bare (111)-oriented aluminum surface, ordered monolayer of the carboxylic acid C13H10O2 (R-COOH → RCOO* + ½ H2, R = biphenyl-4-yl), coverage 4.84 molecules nm⁻², 2 per surface cell by BEEF-vdW on rev-vdW-DF2 geometries (remark: this kind of calculation missed its lab check; such changes were mostly too negative; a thicker slab binds a little more weakly) => Φ_coated − Φ_uncoated -1.55 eV
bare (111)-oriented platinum surface, ordered monolayer of the thiol C6H5F9S (R-SH → RS* + ½ H2, R = 1H,1H,2H,2H-perfluorohexyl), coverage 3 molecules nm⁻², 1 per surface cell by BEEF-vdW on rev-vdW-DF2 geometries (remark: this kind of calculation missed its lab check; such changes were mostly too negative) => Φ_coated − Φ_uncoated -0.77 eV
bare (100)-oriented copper surface, ordered monolayer of the carboxylic acid C7HF5O2 (R-COOH → RCOO* + ½ H2, R = pentafluorophenyl), coverage 2.63 molecules nm⁻², 1 per surface cell by BEEF-vdW on rev-vdW-DF2 geometries (remark: this kind of calculation missed its lab check; such changes were mostly too negative) => Φ_coated − Φ_uncoated 0.20 eV
clean wurtzite ZnO(101̄0) slab, ordered monolayer of the thiol C6H6S (R-SH → RS* + H*, R = phenyl, H* on a surface anion), coverage 2.98 molecules nm⁻², 1 per surface cell by BEEF-vdW on rev-vdW-DF2 geometries (remark: this kind of calculation missed its lab check; such changes were mostly too negative) => surface-dipole contribution to the work function change on coating (vacuum-level step, no band bending) -0.59 eV
bare (111)-oriented iridium surface, ordered monolayer of the thiol C12H23F3S (R-SH → RS* + ½ H2, R = 12,12,12-trifluorododecyl), coverage 3.93 molecules nm⁻², 1 per surface cell by rev-vdW-DF2 (remark: this kind of calculation missed its lab check; such changes were mostly too negative) => Φ_coated − Φ_uncoated -0.84 eV
bare (111)-oriented nickel surface, ordered monolayer of the carboxylic acid C12H25NO2 (R-COOH → RCOO* + ½ H2, R = 11-aminoundecyl), coverage 5.5 molecules nm⁻², 2 per surface cell by optB88-vdW on rev-vdW-DF2 geometries (remark: this kind of calculation missed its lab check; such changes were mostly too negative; noisy by about 0.05 eV) => Φ_coated − Φ_uncoated -2.24 eV
clean ZrN(100), ordered monolayer of the thiol C6H6S (R-SH → RS* + ½ H2, R = phenyl), coverage 3.82 molecules nm⁻², 2 per surface cell by optB88-vdW on rev-vdW-DF2 geometries (remark: this kind of calculation missed its lab check; such changes were mostly too negative; noisy by about 0.05 eV) => Φ_coated − Φ_uncoated 1.01 eV
bare (110)-oriented tungsten surface, ordered monolayer of the carboxylic acid C12H24O3 (R-COOH → RCOO* + ½ H2, R = 11-hydroxyundecyl), coverage 4.72 molecules nm⁻², 1 per surface cell by r2SCAN+rVV10 on rev-vdW-DF2 geometries (remark: this kind of calculation missed its lab check; such changes were mostly too negative; a carboxylate has bent over, and binds through its carbon too) => Φ_coated − Φ_uncoated -0.74 eV
bare (111)-oriented gold surface, ordered monolayer of the carboxylic acid C11H5F17O2 (R-COOH → RCOO* + ½ H2, R = 1H,1H,2H,2H-perfluorodecyl), coverage 3.43 molecules nm⁻², 1 per surface cell by rev-vdW-DF2 (remark: this kind of calculation missed its lab check; such changes were mostly too negative; without the herringbone reconstruction) => Φ_coated − Φ_uncoated 1.04 eV
hydroxylated monoclinic ZrO2(-111), with 4.5 bridging OH per nm², ordered monolayer of the aminosilane C8H21NSi (O-H* + R-SiMe2(NMe2) → O-SiMe2R* + HNMe2, R = butyl), 2.25 molecules per nm², 1 per cell by BEEF-vdW on rev-vdW-DF2 geometries (remark: this kind of calculation missed its lab check; such changes were mostly too negative; includes a rearrangement of the surface) => surface-dipole contribution to the work function change on coating (vacuum-level step, no band bending) 0.15 eV
bare (110)-oriented niobium surface, ordered monolayer of the phosphonic acid C4H11O3P (R-PO(OH)2 → RPO3H* + ½ H2, R = butyl), coverage 5.21 molecules nm⁻², 2 per surface cell by optB88-vdW on rev-vdW-DF2 geometries (remark: this kind of calculation missed its lab check; such changes were mostly too negative; noisy by about 0.05 eV) => Φ_coated − Φ_uncoated -2.50 eV
bare Ag(111), ordered monolayer of the phosphonic acid C11H25O4P (R-PO(OH)2 → RPO3H* + ½ H2, R = 11-hydroxyundecyl), 4.63 molecules per nm², 1 per cell by r2SCAN+rVV10 on rev-vdW-DF2 geometries (remark: this kind of calculation missed its lab check; such changes were mostly too negative) => Φ_coated − Φ_uncoated -0.24 eV
bare MgO(100), ordered monolayer of the alcohol C10H5F17O (R-OH → RO* + H*, R = 1H,1H,2H,2H-perfluorodecyl, H* on a surface anion), 3.25 molecules per nm², 2 per cell by optB88-vdW on rev-vdW-DF2 geometries (remark: this kind of calculation missed its lab check; such changes were mostly too negative; protons moved, so the layer isn't quite the equation's product) => surface-dipole contribution to the work function change on coating (vacuum-level step, no band bending) 0.97 eV
clean TiN(100), ordered monolayer of the sulfonic acid C6H6O3S (R-SO3H → RSO3* + ½ H2, R = phenyl), coverage 3.2 molecules nm⁻², 2 per surface cell by rev-vdW-DF2 (remark: this kind of calculation missed its lab check; such changes were mostly too negative) => Φ_coated − Φ_uncoated 0.50 eV
bare α-Al2O3(1-102), ordered monolayer of the amine C18H39N (R-NH2 → RNH2*, R = octadecyl), 2.74 molecules per nm², 2 per cell by rev-vdW-DF2 (remark: this kind of calculation missed its lab check; such changes were mostly too negative) => surface-dipole contribution to the work function change on coating (vacuum-level step, no band bending) -1.83 eV
bare RuO2(110), ordered monolayer of the phosphonic acid C12H27O3P (R-PO(OH)2 → RPO3H* + H*, R = dodecyl, H* on a surface anion), 2.55 molecules per nm², 1 per cell by BEEF-vdW on rev-vdW-DF2 geometries (remark: this kind of calculation missed its lab check; r2SCAN+rVV10's magnetism here may be an artefact; such changes were mostly too negative; without spin, though the layer may be magnetic) => Φ_coated − Φ_uncoated -0.88 eV
β-Ga₂O₃, clean (010) surface, ordered monolayer of the sulfonic acid C4H10O3S (R-SO3H → RSO3* + H*, R = butyl, H* on a surface anion), coverage 1.46 molecules nm⁻², 1 per surface cell by optB88-vdW on rev-vdW-DF2 geometries (remark: this kind of calculation missed its lab check; such changes were mostly too negative) => surface-dipole contribution to the work function change on coating (vacuum-level step, no band bending) -0.56 eV
bare (0001)-oriented rhenium surface, ordered monolayer of the phosphonic acid C12H27O3P (R-PO(OH)2 → RPO3H* + ½ H2, R = dodecyl), coverage 5.08 molecules nm⁻², 1 per surface cell by optB88-vdW on rev-vdW-DF2 geometries (remark: this kind of calculation missed its lab check; such changes were mostly too negative; noisy by about 0.05 eV) => Φ_coated − Φ_uncoated -2.68 eV
bare CoSi2(111), ending in a Si-Co-Si trilayer, ordered monolayer of the amine C12H27N (R-NH2 → RNH2*, R = dodecyl), 4.1 molecules per nm², 2 per cell by BEEF-vdW on rev-vdW-DF2 geometries (remark: this kind of calculation missed its lab check; such changes were mostly too negative; not every molecule is bonded to the surface) => Φ_coated − Φ_uncoated -2.40 eV
bare (111)-oriented palladium surface, ordered monolayer of the amine C4H11N (R-NH2 → RNH2*, R = butyl), coverage 3.81 molecules nm⁻², 1 per surface cell by r2SCAN+rVV10 on rev-vdW-DF2 geometries (remark: this kind of calculation missed its lab check; r2SCAN+rVV10's magnetism here may be an artefact; such changes were mostly too negative) => Φ_coated − Φ_uncoated -2.74 eV
bare rutile SnO2(110), ordered monolayer of the carboxylic acid C13H23F3O2 (R-COOH → RCOO* + H*, R = 12,12,12-trifluorododecyl, H* on a surface anion), 2.33 molecules per nm², 1 per cell by r2SCAN+rVV10 on rev-vdW-DF2 geometries (remark: this kind of calculation missed its lab check; sensitive to the slab's thickness; such changes were mostly too negative) => surface-dipole contribution to the work function change on coating (vacuum-level step, no band bending) -1.13 eV
bare Ta(110), ordered monolayer of the carboxylic acid C12H25NO2 (R-COOH → RCOO* + ½ H2, R = 11-aminoundecyl), 5.21 molecules per nm², 2 per cell by BEEF-vdW on rev-vdW-DF2 geometries (remark: this kind of calculation missed its lab check; such changes were mostly too negative; a carboxylate has bent over, and binds through its carbon too) => Φ_coated − Φ_uncoated -1.43 eV
bare tetragonal SrTiO3(001), SrO-ended, ordered monolayer of the phosphonic acid C6H7O3P (R-PO(OH)2 → RPO3H* + H*, R = phenyl, H* on a surface anion), coverage 4.95 molecules nm⁻², 3 per surface cell by r2SCAN+rVV10 on rev-vdW-DF2 geometries (remark: this kind of calculation missed its lab check; such changes were mostly too negative) => surface-dipole contribution to the work function change on coating (vacuum-level step, no band bending) 1.72 eV
clean AlN(101̄0), ordered monolayer of the phosphonic acid C6H7O3P (R-PO(OH)2 → RPO3H* + H*, R = phenyl, H* on a surface anion), coverage 2.59 molecules nm⁻², 2 per surface cell by r2SCAN+rVV10 on rev-vdW-DF2 geometries (remark: this kind of calculation missed its lab check; such changes were mostly too negative; protons moved, so the layer isn't quite the equation's product) => surface-dipole contribution to the work function change on coating (vacuum-level step, no band bending) 0.67 eV
uncoated rutile-phase GeO₂(110), ordered monolayer of the carboxylic acid C9H18O2 (R-COOH → RCOO* + H*, R = octyl, H* on a surface anion), coverage 4.2 molecules nm⁻², 3 per surface cell by BEEF-vdW on rev-vdW-DF2 geometries (remark: this kind of calculation missed its lab check; sensitive to the slab's thickness; such changes were mostly too negative; protons moved, so the layer isn't quite the equation's product) => surface-dipole contribution to the work function change on coating (vacuum-level step, no band bending) -2.43 eV
bare WC(0001), ending in W, ordered monolayer of the amine C12H27N (R-NH2 → RNH2*, R = dodecyl), coverage 4.55 molecules nm⁻², 1 per surface cell by r2SCAN+rVV10 on rev-vdW-DF2 geometries (remark: this kind of calculation missed its lab check; such changes were mostly too negative) => Φ_coated − Φ_uncoated -2.97 eV
clean TiC(100), ordered monolayer of the thiol C8H18S (R-SH → RS* + ½ H2, R = octyl), coverage 4.29 molecules nm⁻², 2 per surface cell by BEEF-vdW on rev-vdW-DF2 geometries (remark: this kind of calculation missed its lab check; such changes were mostly too negative) => Φ_coated − Φ_uncoated -0.71 eV
4H-SiC(0001) with one OH on every top-layer Si atom, ordered monolayer of the silanetriol C4H12O3Si (O-H* + R-Si(OH)3 → O-Si(OH)2R* + H2O, R = butyl), coverage 4.88 molecules nm⁻², 2 per surface cell by BEEF-vdW on rev-vdW-DF2 geometries (remark: this kind of calculation missed its lab check; on the hexagonally stacked one of this polytype's two terraces; such changes were mostly too negative; the silanes aren't cross-linked; the uncoated slab has two close forms, which differ in work function) => surface-dipole contribution to the work function change on coating (vacuum-level step, no band bending) -0.27 eV
bare monoclinic WO3(001), ordered monolayer of the phosphonic acid C6H2F5O3P (R-PO(OH)2 → RPO3H* + H*, R = pentafluorophenyl, H* on a surface anion), 3.69 molecules per nm², 2 per cell by BEEF-vdW on rev-vdW-DF2 geometries (remark: this kind of calculation missed its lab check; such changes were mostly too negative; protons moved, so the layer isn't quite the equation's product) => surface-dipole contribution to the work function change on coating (vacuum-level step, no band bending) -0.52 eV
bare RuAl(110), ordered monolayer of the thiol C11H24S (R-SH → RS* + ½ H2, R = undecyl), 3.99 molecules per nm², 1 per cell by BEEF-vdW on rev-vdW-DF2 geometries (remark: this kind of calculation missed its lab check; r2SCAN+rVV10's magnetism here may be an artefact; such changes were mostly too negative) => Φ_coated − Φ_uncoated -1.07 eV
bare GaN(10-10), ordered monolayer of the amine C8H19N (R-NH2 → RNH2*, R = octyl), 2.43 molecules per nm², 2 per cell by BEEF-vdW on rev-vdW-DF2 geometries (remark: this kind of calculation missed its lab check; such changes were mostly too negative; protons moved, so the layer isn't quite the equation's product) => surface-dipole contribution to the work function change on coating (vacuum-level step, no band bending) -0.78 eV
bare (111)-oriented rhodium surface, ordered monolayer of the alcohol C10H5F17O (R-OH → RO* + ½ H2, R = 1H,1H,2H,2H-perfluorodecyl), coverage 2.3 molecules nm⁻², 1 per surface cell by rev-vdW-DF2 (remark: this kind of calculation missed its lab check; such changes were mostly too negative) => Φ_coated − Φ_uncoated -0.07 eV